monoclinic W3Mo4(110) surface (C2/m, No. 12), 4.3 Å thin film
functional: r2SCAN meta-GGA
density of states within about 0.2 eV of the Fermi energy: 0.981 states/eV per atom

rhombohedral BiFe2AlO6 (R3, No. 146), substitutional tin impurity at the iron site (Sn_{Fe}) (site 1 of 2), 1/8 substitution
functional: DFT (PBE)
energy of substitution: -0.3 eV

tetragonal GaSb(100) surface (I-4m2, No. 119), 8.3 Å thin film
functional: RPBE+D3
density of states within about 0.2 eV of the Fermi energy: 0.377 states/eV per atom

VOCl, Se substituting for Cl in a sheet, 25% Se
functional: DFT-LDA
remark: doubtful
work function φ: 5.1 eV

rhombohedral Bi2SeTe2 (R3m, No. 160)
functional: PBE+D3
calculated band gap: 0.4 eV
measured: Bi2SeTe2 (R-3m): band gap = 0.3 eV

monoclinic Tl2PbSnTe4(100) surface (C2/m, No. 12), 22.2 Å thin film
functional: DFT (PBEsol)
calculated band gap: 0.0 eV

trigonal ordered W0.5Mo0.5S1.75Te0.25 (P3m1, No. 156)
functional: HSE06@PBE
calculated largest energy gap near the Fermi level: 0.794 eV
calculated E_gap (HOMO-LUMO): 0.794 eV

wurtzite CdSe (P63mc)
functional: HSE06+D3(BJ)
calculated minimum direct band gap: 1.511 eV
measured: band gap = 1.73 eV (wurtzite)

Sn2GeTe6, 2D sheet
functional: r2SCAN meta-GGA
calculated band gap: 0.0 eV

W4S7Se (P3m1)
functional: GFN1-xTB (tight binding)
remark: doubtful: it relaxed to a cell whose proportions differ from the given one's by over 8%
calculated largest energy gap near the Fermi level: 1.234 eV
calculated E_gap (HOMO-LUMO): 1.234 eV

SrCaAl4Si4 (P2/m), In substituting for Al (site 2 of 2), 25% In
functional: WC
density of states within about 0.4 eV of the Fermi energy: 0.145 states/eV per atom

Na2PtC2 (P-3m1)
functional: DFT-LDA
calculated band gap: 0.2 eV

CaLaAlO4 (I4mm), neutral O vacancy (next to 2 Al), 35-atom cell
functional: DFT (PBE)
average outward breathing displacement of the defect's nearest neighbours: -0.038 Å
largest displacement of a host atom: 0.065 Å

Al6CoNi2 (P-31m)
functional: DFT (PBEsol)
density of states within about 0.4 eV of the Fermi energy: 0.581 states/eV per atom
excess enthalpy over a mechanical mixture of P-3m1 Al2Ni and P-3m1 Al2Co: 8.275 meV per atom

Y2TaNbO8 (C2), neutral O vacancy (site 1 of 4), 24-atom cell
functional: HSE03
calculated largest energy gap near the Fermi level: 2.978 eV
calculated E_gap (HOMO-LUMO): 1.693 eV

orthorhombic CsRb5O6 (Imm2, No. 44)
functional: HSE06@PBE
calculated band gap: 3.5 eV